Calculated properties

elemental silicon, H_{i}-Sn_{Si} pair, charge 0, spin 1/2, about C3v symmetry, nucleus: Si with 3 Si at 2.34 to 2.35 Å and 1 Sn at 2.55 Å, 2.55 Å from the atom with the most spin, mean of 3 alike | HSE (remark: this charge is never the stable one; sensitive to the k-mesh; the isotropic part lacks core polarization) | weakest principal silicon-29 hyperfine coupling 0.03 MHz | median-magnitude eigenvalue of A(²⁹Si) -1.02 MHz | largest-magnitude principal value of the ²⁹Si hyperfine tensor -12.1 MHz